Cu3Zn (P4/mmm) by DFT (PBEsol) => V/N 12 Å³ per atom
YInS2 (R-3m) by SevenNet-l3i5 (machine-learned potential) (remark: without LO-TO splitting) => highest phonon wavenumber at q = 0 (without LO–TO splitting) 234 1/cm
V2MoPd (P4/nmm) by DFT (r2SCAN) => near-Fermi-level density of states (DOS, window half-width ≈ 0.2 eV) 0.700 states/eV per atom
ordered PbS0.5Se0.5 (C2/m), biaxial ε∥ = -2%, (001) plane by DFT (PBEsol) => lowest q = 0 optical phonon frequency ν_opt (minus sign if imaginary) 44.56 1/cm
Ti2Sn3S10 (P-3m1) by r²SCAN+D3(BJ) (remark: without LO-TO splitting) => highest phonon wavenumber at q = 0 (without LO–TO splitting) 381 1/cm
Sc3Hf2AlRh6 (Immm), -2.4% biaxial strain in the (010) plane by MACE-MPA-0 (machine-learned potential) => total energy per atom referenced to zero strain 9.449 meV/atom, half-trace of the in-plane stress tensor (compression negative) -3.769 GPa
SnC2N2Se2 (P-1) by rVV10 (remark: doubtful) => hole effective mass (harmonic mean over directions) 1.060 m0
Al2TaAsO8 (Cmmm) by DFT (PBEsol) => E_form -2.5 eV/atom